Within DFT-PBEsol, tetragonal Co4Cu5 [I4/mmm] (on the lattice of Pd4Cu5) is found to have an avg. NN distance rNN of 2.583 angstrom and an average Co-site bond length (12 nearest neighbors) of 2.629 angstrom.
triclinic ordered MgAs0.5P3.5 [P1] (-2% uniaxial strain along [001]) was studied in TPSS, where its theoretical Eg equals 0.45 eV.
Within DFT (LDA), monoclinic Cs2LaYO4 [P2/m] is found to have a CBM effective mass of 0.51 m_e.
Within PET-OMAD-S (machine-learned potential), Al6N3PAs2 [P3m1] is found to have a lowest zone-center optical phonon frequency (negative if imaginary) of 25.25 cm-1.